Computed values

Cu8In (I4/mmm), (100) surface, 7.8 Å film; HISS; calculated band gap 0.00 eV
trigonal Pt7Pd2(0001) surface (P-31m, #162), 6.8 Å film; r²SCAN; calculated band gap 0.00 eV